crystal	symmetry	functional	remark	result
Sc2InS	R-3m	HSE	-	formation energy from the elements -1.29 eV/atom
Al<sub>2</sub>GaP<sub>2</sub>As	I4mm	MACE-MPA-0 (machine-learned potential)	-	C<sub>44</sub> 37.43 GPa; VRH Poisson's ratio 0.291; longitudinal wave velocity of the polycrystalline aggregate 6.088 km s⁻¹; v<sub>t</sub> (polycrystal) 3.303 km s⁻¹; Debye characteristic temperature from elastic data 425.6 K
cerium oxyfluoride	P6<sub>3</sub>/mmc	GGA-PBEsol	doubtful	density of states within about 0.2 eV of the Fermi energy 2.764 states/eV per atom
ordered Si<sub>0.5</sub>Ge<sub>0.5</sub>	P4<sub>1</sub>22	GFN1-xTB (tight binding)	-	volume 23.1 Å^3/atom